Computed values

With DFT (LDA), we obtain for rhombohedral In₃Al₄P₄Bi₃ in R3m a calculated band gap of 0.00 eV.
With DFT-PBEsol, we obtain for triclinic SrCaMg₄Al₄N₈ in P1 (biaxially strained by +2.25% in the (001) plane, cell otherwise fixed) an energy relative to the unstrained cell of 11.03 meV/atom and a mean in-plane stress, positive in tension of 6.301 GPa.
Calculations on tetragonal Pd₈Mn in I4/mmm (FM ordering) with DFT-PBEsol yield a lattice constant a of 8.202 Å, a lattice constant c of 3.863 Å, a density of 11.58 g/cm³ and a mean distance to the nearest neighbour of 2.707 Å.
With rVV10, we obtain for tetragonal Ca₂CoO₃Br in P4/nmm a volume of 15.0 Å³ per atom.
Calculations on cubic Ti in Pm3̄n with DFT-PBEsol yield a density of states within about 0.2 eV of the Fermi level of 2.415 states/eV per atom, a spin polarisation near the Fermi level of -13.53 % and a largest spin moment on one atom of 0.253 μB.
Calculations on TaNb6 in I4/mmm with DFT (LDA) yield a calculated band gap of 0.00 eV.
With DFT (r2SCAN), we obtain for trigonal Mg₄Hg₂STe₅ in P3m1 a density of states within about 0.4 eV of the Fermi level of 0.254 states/eV per atom.
Calculations on tetragonal CdHg₄Se₂Te₃ in I4̄m2 with B3LYP yield a calculated band gap of 0.25 eV.